Calculated properties

When the etch step (*O)3SiCl + H2O(g) → (*O)2SiCl(OH) + *OH (H2O breaking the Si-O back bond) on (101) surface of α-cristobalite SiO2 with a single-silanol density of 4.9 nm⁻² (simulation box with 1.63 nm² in-plane area) is calculated with r²SCAN+rVV10, the final-state length of the newly formed Si–O bond is 1.63 Å and the final-state length of the newly formed O–H bond is 0.98 Å.